Calculated properties

[HSE06] MoPd₂ (I4/mmm, #139): electronic DOS in a window of about ±0.2 eV centered on the Fermi energy = 0.527 states/eV per atom, ⟨vF⟩ = 2.998 10⁵ m/s
[WC] Cu (Fm-3m): electronic DOS in a window of about ±0.2 eV centered on the Fermi energy = 0.300 states/eV per atom, ⟨vF⟩ = 10.85 10⁵ m/s, ħω_p (directional average) = 9.053 eV, ρ × λ (directional average) = 6.554 10⁻¹⁶ Ω m² [observed: plasma energy 8.7 eV (Drude fit with constant interband permittivity)]